DFT results

Within SOGGA, cubic Pt$_{6}$In$_{2}$N in Fm-3m (remark: without LO-TO splitting) is found to have a maximum zone-center phonon frequency (no LO-TO splitting) of 423 1/cm.
Within r2SCAN, rhombohedral Ce$_{2}$TeH$_{4}$ in R-3m is found to have a formation energy from the elements of -0.89 eV atom⁻¹.
cubic AlVO$_{4}$ (aluminum orthovanadate) in F-43m (biaxially strained by +2% in the (001) plane, cell otherwise fixed) was studied in r2SCAN, where its calculated energy gap equals 3.60 eV.
orthorhombic LiMg$_{3}$La$_{2}$Pd$_{4}$ in C222 was studied in r2SCAN, where its mass density equals 6.191 g cm⁻³, its nearest-neighbor distance averaged over all atoms equals 2.801 Å, its unit-cell parameter a equals 5.792 Å, its b equals 12.54 Å, its lattice parameter c equals 5.786 Å and its average bond length from Mg to its 8 closest atoms equals 2.801 Å.
rhombohedral BaTiF$_{6}$ (barium fluorotitanate) in R-3m ([11-20] axis strained uniaxially by +1.2%) was studied in r2SCAN, where its average Poisson strain equals -0.301 %.
orthorhombic CoAu$_{5}$ in Cmmm was studied in r2SCAN (remark: not the ground state), where its net magnetization equals 0.33 μB per atom.
In experiments on unstrained BeO (beta, tetragonal, P42/mnm), the density is 2.69 g/cm³. In experiments on unstrained BeO (β, P42/mnm), a = 4.75, c = 2.74 Å (high-temperature phase, prepared at 2100 C, X-ray diffraction). Within r2SCAN, BeO in P42/mnm (-1.2% biaxial strain in the (100) plane) is found to have a lattice parameter c of 2.653 Å, a mass density of 2.954 g cm⁻³, a nearest-neighbor distance averaged over all atoms of 1.603 Å, a shortest O nearest-neighbour distance of 1.603 Å, a distance from oxygen to the furthest atom in its first coordination sphere of 1.673 Å and an ε$_{⊥}$ (normal to the (100) plane) of 0.872 %.
Within r2SCAN, half-Heusler ZrPtSn (remark: without LO-TO splitting) is found to have a maximum zone-center phonon frequency (no LO-TO splitting) of 191 1/cm.